{"formula": "CH3 on clean Mo(110)", "case": "intact molecule, surface coverage 0.89 nm^-2", "xc": "r²SCAN+rVV10", "shortest bond from adsorbate C to surface Mo [Å]": 2.28, "largest change in C-H bond length on adsorption [Å]": 0.042}